Calculated properties

formula, space group, case, method, remark, result
Ca2RuZn6, P-3m1, -, r2SCAN meta-GGA, -, density of states within about 0.2 eV of the Fermi energy 0.379 states/eV per atom
Sc5C, R-3m, -, DFT-LDA, -, density of states within about 0.2 eV of the Fermi energy 1.360 states/eV per atom
Ba2FeTaO6, Fm-3m, -, DFT (PBEsol), not the ground state, V/N 13.2 A^3/atom
YSc2GaN, P4/mmm, -, SevenNet-l3i5 (machine-learned potential), -, min. optical phonon freq. at Γ (imag. as negative) 32.39 cm⁻¹
cubic VC, -, shear strain of +2.25% between the [110] and [001] directions, PET-OMat-S (machine-learned potential), -, strain energy 2.789 meV/atom; stress in shear 4.493 GPa
D022 VAl3, I4/mmm, +2.25% shear strain between [100] and [001], r2SCAN meta-GGA, -, average nearest-neighbor distance ⟨dNN⟩ 2.644 angstrom; min. V–1NN distance 2.648 angstrom; longest V bond length in the first coordination shell 2.819 angstrom
Hg3ZnTe4, Pm, -, DFT (PBEsol), -, K0 43 GPa
BaSrAl4S4Se4, C222, at 2 GPa, r2SCAN meta-GGA, -, lattice parameter along the a axis 6.033 angstrom; lattice constant b 10.77 angstrom; unit-cell edge length c 10.86 angstrom; volumetric mass density 3.656 g/cm³; average nearest-neighbor distance ⟨dNN⟩ 2.417 angstrom; min. Ba–1NN distance 3.236 angstrom
GaCoF6, R-3, -, MACE-MPA-0 (machine-learned potential), -, min. optical phonon freq. at Γ (imag. as negative) 97.07 cm⁻¹
AlB3As4, R3m, at 16 GPa, r2SCAN meta-GGA, -, lattice parameter along the a axis 3.377 angstrom; unit-cell edge length c 34.29 angstrom; volumetric mass density 5.281 g/cm³; average nearest-neighbor distance ⟨dNN⟩ 2.045 angstrom; min. B–1NN distance 2.003 angstrom; longest B bond length in the first coordination shell 2.055 angstrom
Mo3Ru2Cu3, P-4m2, -, PET-OMat-S (machine-learned potential), -, elastic constant C44 93.58 GPa; Poisson's ratio (Hill) 0.397
TiIrAl5, P4/mmm, -, DFT-LDA, -, V/N 15.7 A^3/atom
Sn2TeS2, C2/m, -, rVV10, -, average distance between Te and its 3 nearest neighbours 2.979 angstrom; average distance between S and its 3 nearest neighbours 2.787 angstrom
Ga3AsS2, Immm, -, DFT-LDA, -, V/N 17.3 A^3/atom
MgZnHg2SeTe3, Pmm2, -, r²SCAN-L, -, V/N 31.9 A^3/atom
Cu2CdSiS2TeSe, P1, -, r2SCAN meta-GGA, -, V/N 21.9 A^3/atom